DFT results

monoclinic Zr₂TiN₂ [C2/m, no. 12] | DFT-HSE06 | calculated energy gap 0.00 eV
monoclinic CsCaMnBr₅ [C2/c, no. 15] | DFT-HSE06 | calculated energy gap 5.30 eV